layered hexagonal (held flat) AlN with Zn on 8.33% of the cation sites and Zr on 8.33% of the cation sites, clamped to the wurtzite phase's (0001) plane at -3% biaxial strain, one quasi-random Al40Zn4Zr4N48 cell | HSE06 on r2SCAN+rVV10 geometries (remark: not checked against measurements) | highest filled level relative to the wurtzite film's (aligned at the anions) 0.99 eV | lowest empty level relative to the wurtzite film's (aligned at the anions) 0.64 eV